Simulation summary

r2SCAN+rVV10 gives the 121Sb Mössbauer spectrum of CaSbS2I (space group C2/m) an isomer shift at Sb nuclei (InSb standard) of -6.43 mm/s, a quadrupole coupling eQV_zz at the Sb site of 10.21 mm/s, a principal component of the electric field gradient at the antimony site of -23.3 ×10²¹ V/m² and a η of the EFG at Sb of 0.07.

DFT-r2SCAN predicts that NbW3 (space group Fm-3m) (remark: metallic, and in good metals electrons carry most of the heat) has an electronic thermal conductivity κe at room temperature estimated using the Wiedemann-Franz law of 160 W/mK, a B/G of 2.25, a vl of 5.26 km/s, a speed of sound (transverse waves) of 2.78 km/s, an average elastic wave velocity vm of 3.11 km/s, a TD of 365 K and a minimum lattice thermal conductivity of 0.94 W/mK.